At the r²SCAN level, a substitutional Zn impurity at the Fe site (Zn(Fe)) (next to 4 Fe and 4 Sn) in cubic Fe3Sn (space group Fm-3m, #225) (8.33% Zn doping) shows a density of states N(E) averaged over approximately EF ± 0.4 eV of 0.652 states/eV per atom, a spin polarization near the Fermi level of -51.84 %, a total spin moment per cell of 28.23 Bohr magnetons and a highest spin moment of any atom of 2.823 Bohr magnetons.

At the PBEsol level, a substitutional Ni impurity at the Zn site (Ni(Zn)) in hexagonal Nb2ZnAl3 (space group P63/mmc, #194) (sublattice concentration 1/6) shows a density of states N(E) averaged over approximately EF ± 0.4 eV of 0.351 states/eV per atom.

According to HSE06, the neutral Ca vacancy (V(Ca)) in cubic Ca3Ru4Ga4 (space group I-43m, #217) (33 atoms per supercell) has a density of states N(E) averaged over approximately EF ± 0.4 eV of 0.497 states/eV per atom.

At the PBEsol level, a substitutional Au impurity at the Mo site (Au(Mo)) in tetragonal vanadyl molybdate (space group P4/n, #85) (sublattice concentration 1/4) shows a unit-cell parameter a of 6.543 Å, a c-axis lattice parameter of 4.413 Å, a mean distance between the dopant and its 4 nearest neighbours of 2.172 Å and a change in average atomic volume of -1.637 %.

At the optB88-vdW level, cubic K3ReH6(110) (space group Fm-3m, #225) (film thickness 9.0 Å) shows a calculated Eg of 0.00 eV.

At the r²SCAN level, the neutral Te vacancy (V(Te)) (site 5 of 6) in trigonal CdZn5Te6 (space group P3m1, #156) (36 atoms per supercell) shows a calculated max. energy gap near EF of 1.482 eV and a calculated occupied-unoccupied gap of 1.482 eV.

At the rev-vdW-DF2 level, monoclinic Sb4SSeTe4 (space group Cm, #8) (remark: doubtful: the gap is so narrow that the bands may be inverted) shows an average electron effective mass of 0.44 m₀.

At the PBEsol level, trigonal MgZn3Se3Te (space group P3m1, #156) shows an average electron effective mass of 0.11 m₀.

At the HSE06 level, trigonal Ta2MoCo8Ni (space group P3m1, #156) shows a density of states N(E) averaged over approximately EF ± 0.4 eV of 0.424 states/eV per atom, a spin polarization near the Fermi level of -14.32 % and a highest spin moment of any atom of 2.071 Bohr magnetons.

According to HSE06, a substitutional Cl impurity at the F site (Cl(F)) (site 3 of 3) in orthorhombic BaSn2F5I (space group Pmma, #51) (sublattice concentration 1/20) (remark: doubtful: it includes the strain energy of another functional's geometry) has a ΔE_sub of 2.39 eV.

According to vdW-DF2, the neutral N vacancy (Vac(N)) (next to 5 Ti and 1 V) in tetragonal Ti2VCN2 (space group I4mm, #107) (30 atoms per supercell) has a density of states N(E) averaged over approximately EF ± 0.4 eV of 0.548 states/eV per atom.

According to PBEsol, tetragonal Al2SiTe (space group I-42d, #122) has an enthalpy of formation of -0.09 eV atom⁻¹.

At the HSE06 level, a substitutional Zn impurity at the Ga site (Zn(Ga)) in orthorhombic Ba5InGa2 (space group Fmmm, #69) (sublattice concentration 1/8) shows a density of states N(E) averaged over approximately EF ± 0.4 eV of 0.867 states/eV per atom.

At the r²SCAN level, the neutral Ru vacancy (V(Ru)) (4-fold site) in hexagonal CaRu6P4 (space group P-6m2, #187) (33-atom supercell, elemental reference states) shows an energy of formation of 0.93 eV.

At the vdW-DF2 level, the neutral He interstitial (He(i)) in cubic Cu6InO8Cl (space group Fm-3m, #225) (32-atom supercell, elemental reference states) (remark: doubtful: it includes the strain energy of another functional's geometry) shows an energy of formation of 1.27 eV.

At the HSE06+D3(BJ) level, a neutral Ta-on-W antisite defect (Ta(W)) in orthorhombic TaWS4 (space group Pmmn, #59) (24-atom supercell, elemental reference states) (remark: doubtful: it includes the strain energy of another functional's geometry) shows an energy of formation of -0.94 eV.

At the LDA level, a two-dimensional crystal of trigonal Nb2CSe2 (space group P-3m1, #164) (layer number N = 1) (remark: doubtful: it includes the strain energy of another functional's geometry) shows an enthalpy of formation of -0.83 eV atom⁻¹.

At the HSEsol level, monoclinic CsAsH(010) (space group C2/m, #12) (film thickness 11.3 Å) shows a VBM depth below vacuum of 2.41 eV.

According to HSEsol, a two-dimensional crystal of monoclinic ordered PtS1.5Se0.5 (space group C2/m, #12) (2-layer) has an electron affinity (EA) of 4.58 eV.

At the HSE06 level, Ru3PtPd2Si3 (space group Pm) shows a density of states N(E) averaged over approximately EF ± 0.4 eV of 0.450 states/eV per atom.

At the HSE06 level, a substitutional Ag impurity at the Rh site (Ag(Rh)) in monoclinic IrRh2Co4 (space group C2/m, #12) (sublattice concentration 1/10) shows a density of states N(E) averaged over approximately EF ± 0.4 eV of 0.378 states/eV per atom, a spin polarization near the Fermi level of -34.29 %, a total spin moment per cell of 51.93 Bohr magnetons and a highest spin moment of any atom of 2.316 Bohr magnetons.

At the r2SCAN+rVV10 level, a substitutional Tl impurity at the Pb site (Tl(Pb)) (site 1 of 2) in orthorhombic lead tetroxide (space group Pbam, #55) (16.7% Tl doping) (remark: doubtful) shows a total spin moment per cell of 0.126 Bohr magnetons and a highest spin moment of any atom of 0.018 Bohr magnetons.

At the HSEsol level, monoclinic Sc4P2SeS (space group C2/c, #15) (remark: doubtful: it includes the strain energy of another functional's geometry) shows an energy relative to the composition-weighted average of Sc2PSe and Sc2PS in their Pmmn forms of 2.900 meV/atom.

According to HSE12, K2SO3 (space group P-3m1) has a calculated max. energy gap near EF of 6.809 eV and a calculated occupied-unoccupied gap of 6.809 eV.

According to r2SCAN+SOC, a substitutional Li impurity at the Zn site (Li(Zn)) in tetragonal AuCu2Zn (space group P4/mmm, #123) (sublattice concentration 1/8) has a ΔE_sub of -0.33 eV.

According to rev-vdW-DF2, tetragonal Nb2Ir2In(100) (space group P4/mbm, #127) (film thickness 7.7 Å) has a density of states N(E) averaged over approximately EF ± 0.2 eV of 0.903 states/eV per atom.

According to PBEsol, the neutral Sr vacancy (V(Sr)) in tetragonal BaSr2InO (space group P4/mmm, #123) (30 atoms per supercell) has a density of states N(E) averaged over approximately EF ± 0.4 eV of 0.693 states/eV per atom.

According to r2SCAN+D3(BJ), trigonal Ta6S11Br (space group P31m, #157) (pair in the middle configuration) has a density of states N(E) averaged over approximately EF ± 0.4 eV of 0.513 states/eV per atom.

According to r²SCAN, a neutral Mn vacancy in RbMnCl3 (space group Pm-3m) (40-atom cell) has a total spin moment per cell of 2.999 Bohr magnetons and a highest spin moment of any atom of 4.441 Bohr magnetons.

According to r2SCAN+rVV10, orthorhombic cobalt phosphoselenide(100) (space group Pca21, #29) (film thickness 11.0 Å) has a VBM depth below vacuum of 5.26 eV.

According to PET-OMat-S (machine-learned potential), tetragonal Y3ScAl4 (space group P4/mmm, #123) has a bulk elastic modulus of 67 GPa.

At the HSE06+D3 level, a two-dimensional crystal of trigonal Ag2HfCl6 (space group P-31m, #162) (layer number N = 1) shows a VBM depth below vacuum of 7.93 eV.